Simulation summary

Crystal & Space group & Functional & Static dielectric constant κ \\
\hline
BaPa₂O₆ & P-31m, #162 & DFT (r2SCAN) & 15 \\